Simulation summary

the Ba₂Cd(110) surface (I4/mmm) (17.8-Å-thick slab) was studied in HSE06, where its work function equals 2.5 eV.

The (11-20) surface of AuAg3In (R3m) (8.9 Å film) was studied in PBEsol, where its work function equals 4.3 eV.